1. dimolybdenum nitride (Mo2N) (R-3m), shear strain of +3.38% between the [0001] and [1-100] directions: PET-OMAD-S (machine-learned potential) elastic strain energy 7.872 meV per atom, σ_shear 6.157 GPa